{"formula": "Ge(111), with one H on each top Ge atom", "case": "etch step Br2(g) → Br (on a further Ge) + Br (on the site's own Ge), with the surface's Ge-Ge and Ge-Ge (the named bond) parted, and Ge-H formed (the first reaction of Br2 near the Ge-Ge back bond of (*Ge)3GeH), 1.25 nm² cell", "xc": "transition-state theory on r²SCAN+rVV10", "remark": "this method missed its lab check on barriers; a lower path may exist; another bond may react more easily", "log10(r/s⁻¹) for barrier crossing per vacant site from the gas at 1 Torr and 25 °C": -2.3, "log10(r/s⁻¹) for barrier crossing per vacant site from the gas at 1 Torr and 250 °C": 0.0, "log10(r/s⁻¹) for barrier crossing per vacant site from the gas at 1 Torr and 600 °C": 1.4, "log base 10 of the per-second reaction rate constant of the adsorbed species at 25 °C": 1.6, "log base 10 of the per-second reaction rate constant of the adsorbed species at 250 °C": 6.7, "log base 10 of the per-second reaction rate constant of the adsorbed species at 600 °C": 9.4}
{"formula": "α-cristobalite SiO2(101) with 4.9 single silanols per nm²", "case": "etch step (*O)SiCl3 + HCl(g) → *OH + SiCl4(g) (HCl breaking the last Si-O back bond; once the site has reacted with 2 HCl), 1.63 nm² cell", "xc": "transition-state theory on HSE06-D3(BJ)//r²SCAN+rVV10", "remark": "r2SCAN+rVV10 missed its lab check on barriers", "log10(r/s⁻¹) for barrier crossing per vacant site from the gas at 1 Torr and 25 °C": -22.6, "log10(r/s⁻¹) for barrier crossing per vacant site from the gas at 1 Torr and 250 °C": -12.0, "log10(r/s⁻¹) for barrier crossing per vacant site from the gas at 1 Torr and 600 °C": -6.3, "log base 10 of the per-second reaction rate constant of the adsorbed species at 25 °C": -20.7, "log base 10 of the per-second reaction rate constant of the adsorbed species at 250 °C": -6.8, "log base 10 of the per-second reaction rate constant of the adsorbed species at 600 °C": 0.6}
{"formula": "SiC (4H polytype, (11-20) face, H-covered)", "case": "reaction AlCH3(g) + H* → AlH(CH3)* (insertion in a surface bond) at a surface Si atom, in-plane supercell area of 1.07 nm²", "xc": "transition-state theory on HSE06-D3(BJ)//r²SCAN+rVV10 with a ωB97M-V cluster correction", "remark": "not checked against measurements", "log10(r/s⁻¹) per free site from the gas at 1 Torr and 1100 °C": -0.2, "log10(r/s⁻¹) per free site from the gas at 1 Torr and 1350 °C": 0.3, "log10(r/s⁻¹) per free site from the gas at 1 Torr and 1600 °C": 0.8, "base-10 log of the elementary-step rate constant, in s⁻¹, from the adsorbed initial state at 1100 °C": 7.0, "base-10 log of the elementary-step rate constant, in s⁻¹, from the adsorbed initial state at 1350 °C": 7.7, "base-10 log of the elementary-step rate constant, in s⁻¹, from the adsorbed initial state at 1600 °C": 8.3}
{"formula": "hydroxylated anatase TiO2(001), with 4.7 terminal OH per nm²", "case": "reaction O-H* + GaMe3 → O-GaMe2* + CH4 (first ligand exchange), 1.28 nm² cell", "xc": "transition-state theory on HSE06-D3(BJ)//r²SCAN+rVV10", "remark": "r2SCAN+rVV10 missed its lab check on barriers", "log10(rate/s⁻¹) per free site from the gas at 1 Torr, 200 °C": 4.0, "log10(rate/s⁻¹) per free site from the gas at 1 Torr, 300 °C": 3.2, "log10(rate/s⁻¹) per free site from the gas at 1 Torr, 400 °C": 2.6, "log10[k(100 °C)/s⁻¹], starting from the adsorbed state": 5.9, "log10[k(200 °C)/s⁻¹], starting from the adsorbed state": 7.3, "log10[k(300 °C)/s⁻¹], starting from the adsorbed state": 8.2}